Within DFT-r2SCAN, an O vacancy in a stack of monoclinic HfO2(001) between Ti3AlC(001) electrodes (4.3 Å from the electrode's outer plane at interface 2, in the monoclinic HfO2, at a site bonded to 4 Hf, 7.5×10¹³ per cm²) (remark: one site in one model) is found to have a shortest cross-vacancy Hf-Hf distance of 3.36 Å.